{"compound": "cubic GaAl₃P₄", "space_group": "#215", "system": "Sr-on-Ga substitution, an ordered alloy", "method": "HSE06", "nearest-neighbour Sr–P distance, charge state +1 [Å]": 2.82, "off-centre displacement of the Sr atom at charge +1 [Å]": 0.48, "nearest-neighbour Sr–P distance, charge state 0 [Å]": 2.80, "off-centre displacement of the Sr atom at charge 0 [Å]": 0.37, "nearest-neighbour Sr–P distance, charge state -1 [Å]": 2.77, "off-centre displacement of the Sr atom at charge -1 [Å]": 0.08}